Q: What does DFT-PBEsol give for Ni2AgSn4 (C2/m)?
A: The density of states within about 0.4 eV of the Fermi energy is 0.381 states/eV per atom.

Task: estimate the WC result for Pd4Cu5(100) surface (I4/mmm) (thickness t = 8.0 Å).
Answer: workfunction 4.53 eV

Task: estimate the DFT-PBEsol result for Hf3Cr3AsP2 (P-62m).
Answer: density of states within about 0.4 eV of the Fermi energy 0.684 states/eV per atom and E_mix (ref. HfCrP and HfCrAs, both P-62m) 30.58 meV atom⁻¹

Q: What does r2SCAN+D3(BJ)-ATM give for the (001) surface of Ti6C2O (P42/mnm) (13.7 Å film)?
A: The surface formation energy is 3.55 J/m2.

Task: estimate the WC result for the point defect Ag_Au in face-centered cubic gold (with 12.5% silver).
Answer: density of states within about 0.4 eV of the Fermi energy 0.314 states/eV per atom

Task: estimate the vdW-DF-cx result for Ti5Si(100) surface (Cmmm) (thickness t = 3.9 Å).
Answer: workfunction 3.16 eV

Q: What does r2SCAN+SOC give for the (001) surface of Hf5NbRu6 (Immm) (20.3 Å film)?
A: The workfunction is 4.34 eV.

Task: estimate the DFT (LDA) result for As substituting for S (4-fold site) in Sc2MnS4 (C2/m) (1 in 16) (remark: doubtful: it includes the strain energy of another functional's geometry).
Answer: substitution energy 2.72 eV

Q: What does SevenNet-0 (machine-learned potential) give for AgCd2GaSe4 (Cm)?
A: The volume per atom is 28.0 Å³/atom.

Q: What does AM05 give for a neutral O vacancy in Mn3O4 (I41/a) (28-atom cell)?
A: The total spin magnetic moment of the cell is 12 Bohr magnetons and the maximum local spin moment is 4.525 Bohr magnetons.

Q: What does DFT-HSE06 give for Ti2Ta4Nb (P-1) (remark: doubtful: it includes the strain energy of another functional's geometry)?
A: The E_f is 0.04 eV per atom.

Q: What does HSE12 give for Cr4Ni (Fmmm)?
A: The density of states within about 0.2 eV of the Fermi energy is 0.510 states/eV per atom.